We ran r2SCAN+SOC on hole transport in triclinic C₁₀H₁₈O₄Pb (P1̄) and found that its thermoelectric power (TEP) at 600 K with doping of 1e+18 per cubic centimetre is 714 μV/K, its thermoelectric power (TEP) at 600 K with doping of 1e+19 per cubic centimetre is 516 μV/K, its thermoelectric power (TEP) at 600 K with doping of 1e+20 per cubic centimetre is 317 μV/K and its thermoelectric power (TEP) at 600 K with doping of 1e+21 per cubic centimetre is 113 μV/K.
We ran HSE06+SOC on hole transport in monoclinic InNa₃O₈P₂ (C2/m) and found that its thermoelectric power (TEP) at 600 K with doping of 1e+18 per cubic centimetre is 706 μV/K, its thermoelectric power (TEP) at 600 K with doping of 1e+19 per cubic centimetre is 508 μV/K, its thermoelectric power (TEP) at 600 K with doping of 1e+20 per cubic centimetre is 313 μV/K and its thermoelectric power (TEP) at 600 K with doping of 1e+21 per cubic centimetre is 139 μV/K.
When hole transport in monoclinic Ba₂Cu₂O₃ (C2/m) is calculated with r2SCAN+SOC (remark: The holes are so heavy that they may hop rather than move in bands, which the calculation assumes), the thermoelectric power (TEP) at 600 K with doping of 1e+18 per cubic centimetre is 863 μV/K, the thermoelectric power (TEP) at 600 K with doping of 1e+19 per cubic centimetre is 665 μV/K, the thermoelectric power (TEP) at 600 K with doping of 1e+20 per cubic centimetre is 466 μV/K and the thermoelectric power (TEP) at 600 K with doping of 1e+21 per cubic centimetre is 268 μV/K.
When conduction electrons in orthorhombic BaO₂ (Cmce) is calculated with r2SCAN+SOC, the thermoelectric power (TEP) at 600 K with doping of 1e+18 per cubic centimetre is -776 μV/K, the thermoelectric power (TEP) at 600 K with doping of 1e+19 per cubic centimetre is -577 μV/K, the thermoelectric power (TEP) at 600 K with doping of 1e+20 per cubic centimetre is -379 μV/K and the thermoelectric power (TEP) at 600 K with doping of 1e+21 per cubic centimetre is -184 μV/K.
We ran r2SCAN+SOC on hole transport in monoclinic Ag₂HgSe₂SiTe₂ (C2) (remark: The undoped crystal's own electrons and holes change the coefficient by 10 μV/K or more up to 10¹⁸ per cm³ at 600 K and up to 10¹⁹ at 900 K, and the second set's often at heavier doping and lower temperature too. Those values, of which some even have their sign reversed, hang on the gap, and on giving electrons and holes the same relaxation time. r2SCAN usually makes a gap too narrow. HSE06 gives these bands a gap of 0.88 eV) and found that its thermoelectric power (TEP) at 600 K with doping of 1e+18 per cubic centimetre is 499 μV/K, its thermoelectric power (TEP) at 600 K with doping of 1e+19 per cubic centimetre is 431 μV/K, its thermoelectric power (TEP) at 600 K with doping of 1e+20 per cubic centimetre is 257 μV/K and its thermoelectric power (TEP) at 600 K with doping of 1e+21 per cubic centimetre is 114 μV/K.
We ran r2SCAN+SOC on conduction electrons in orthorhombic O₇STe₂ (Pmn2₁) and found that its thermoelectric power (TEP) at 600 K with doping of 1e+18 per cubic centimetre is -715 μV/K, its thermoelectric power (TEP) at 600 K with doping of 1e+19 per cubic centimetre is -517 μV/K, its thermoelectric power (TEP) at 600 K with doping of 1e+20 per cubic centimetre is -322 μV/K and its thermoelectric power (TEP) at 600 K with doping of 1e+21 per cubic centimetre is -145 μV/K.
When electrons in Ba5Au2O8 (I4/mmm) is calculated with r2SCAN+SOC, the thermoelectric power (TEP) at 600 K with doping of 1e+18 per cubic centimetre is -532 μV/K, the thermoelectric power (TEP) at 600 K with doping of 1e+19 per cubic centimetre is -336 μV/K, the thermoelectric power (TEP) at 600 K with doping of 1e+20 per cubic centimetre is -156 μV/K and the thermoelectric power (TEP) at 600 K with doping of 1e+21 per cubic centimetre is -39 μV/K.
We ran HSE06+SOC on electrons in kyawthuite (BiSbO4) (C2/c) and found that its thermoelectric power (TEP) at 600 K with doping of 1e+18 per cubic centimetre is -596 μV/K, its thermoelectric power (TEP) at 600 K with doping of 1e+19 per cubic centimetre is -398 μV/K, its thermoelectric power (TEP) at 600 K with doping of 1e+20 per cubic centimetre is -205 μV/K and its thermoelectric power (TEP) at 600 K with doping of 1e+21 per cubic centimetre is -58 μV/K.
We ran r2SCAN+SOC on hole transport in rhombohedral Ba₃O₉W₂ (R3̄c) (remark: The holes are so heavy that they may hop rather than move in bands, which the calculation assumes) and found that its thermoelectric power (TEP) at 600 K with doping of 1e+18 per cubic centimetre is 744 μV/K, its thermoelectric power (TEP) at 600 K with doping of 1e+19 per cubic centimetre is 546 μV/K, its thermoelectric power (TEP) at 600 K with doping of 1e+20 per cubic centimetre is 347 μV/K and its thermoelectric power (TEP) at 600 K with doping of 1e+21 per cubic centimetre is 151 μV/K.
When holes in YNiBC (P4/nmm) is calculated with r2SCAN+SOC (remark: The undoped crystal's own electrons and holes change the coefficient by 10 μV/K or more up to 10²¹ per cm³ at 300 K, up to 10²¹ at 600 K and up to 10²¹ at 900 K, and the second set's often at heavier doping and lower temperature too. Those values, of which some even have their sign reversed, hang on the overlap, and on giving electrons and holes the same relaxation time. r2SCAN can close a real gap. HSE06 gives these bands no gap), the thermoelectric power (TEP) at 600 K with doping of 1e+18 per cubic centimetre is -9 μV/K, the thermoelectric power (TEP) at 600 K with doping of 1e+19 per cubic centimetre is -9 μV/K, the thermoelectric power (TEP) at 600 K with doping of 1e+20 per cubic centimetre is -9 μV/K and the thermoelectric power (TEP) at 600 K with doping of 1e+21 per cubic centimetre is -9 μV/K.
When conduction electrons in cubic Ba₂O₆PrSb (Fm3̄m) is calculated with DFT-HSE06, the thermoelectric power (TEP) at 600 K with doping of 1e+18 per cubic centimetre is -462 μV/K, the thermoelectric power (TEP) at 600 K with doping of 1e+19 per cubic centimetre is -270 μV/K, the thermoelectric power (TEP) at 600 K with doping of 1e+20 per cubic centimetre is -126 μV/K and the thermoelectric power (TEP) at 600 K with doping of 1e+21 per cubic centimetre is -80 μV/K.
When conduction electrons in monoclinic MgNaO₆WY (P2₁) is calculated with HSE06+SOC (remark: The electrons are so heavy that they may hop rather than move in bands, which the calculation assumes), the thermoelectric power (TEP) at 600 K with doping of 1e+18 per cubic centimetre is -787 μV/K, the thermoelectric power (TEP) at 600 K with doping of 1e+19 per cubic centimetre is -588 μV/K, the thermoelectric power (TEP) at 600 K with doping of 1e+20 per cubic centimetre is -391 μV/K and the thermoelectric power (TEP) at 600 K with doping of 1e+21 per cubic centimetre is -200 μV/K.
We ran r2SCAN+SOC on conduction electrons in monoclinic Cu₂In₂SSe₃ (C2) (remark: The undoped crystal's own electrons and holes change the coefficient by 10 μV/K or more up to 10¹⁸ per cm³ at 600 K and up to 10¹⁹ at 900 K, and the second set's often at heavier doping and lower temperature too. Those values hang on the gap, and on giving electrons and holes the same relaxation time. r2SCAN usually makes a gap too narrow. HSE06 gives these bands a gap of 0.85 eV) and found that its thermoelectric power (TEP) at 600 K with doping of 1e+18 per cubic centimetre is -110 μV/K and its thermoelectric power (TEP) at 600 K with doping of 1e+19 per cubic centimetre is -98 μV/K.
We ran r2SCAN+SOC on electrons in ScInSnF6 (P3m1) and found that its thermoelectric power (TEP) at 600 K with doping of 1e+18 per cubic centimetre is -655 μV/K, its thermoelectric power (TEP) at 600 K with doping of 1e+19 per cubic centimetre is -458 μV/K, its thermoelectric power (TEP) at 600 K with doping of 1e+20 per cubic centimetre is -275 μV/K and its thermoelectric power (TEP) at 600 K with doping of 1e+21 per cubic centimetre is -137 μV/K.
When hole transport in CuInS₄Sn thiospinel (Imma) is calculated with r2SCAN+SOC (remark: The undoped crystal's own electrons and holes change the coefficient by 10 μV/K or more up to 10¹⁸ per cm³ at 600 K and up to 10¹⁹ at 900 K, and the second set's often at heavier doping and lower temperature too. Those values, of which some even have their sign reversed, hang on the gap, and on giving electrons and holes the same relaxation time. r2SCAN usually makes a gap too narrow. HSE06 gives these bands a gap of 1.32 eV), the thermoelectric power (TEP) at 600 K with doping of 1e+18 per cubic centimetre is 572 μV/K, the thermoelectric power (TEP) at 600 K with doping of 1e+19 per cubic centimetre is 580 μV/K, the thermoelectric power (TEP) at 600 K with doping of 1e+20 per cubic centimetre is 385 μV/K and the thermoelectric power (TEP) at 600 K with doping of 1e+21 per cubic centimetre is 186 μV/K.
We ran DFT-HSE06 on hole transport in monoclinic Dy₂O₆S (C2/c) and found that its thermoelectric power (TEP) at 600 K with doping of 1e+18 per cubic centimetre is 826 μV/K, its thermoelectric power (TEP) at 600 K with doping of 1e+19 per cubic centimetre is 628 μV/K, its thermoelectric power (TEP) at 600 K with doping of 1e+20 per cubic centimetre is 429 μV/K and its thermoelectric power (TEP) at 600 K with doping of 1e+21 per cubic centimetre is 230 μV/K.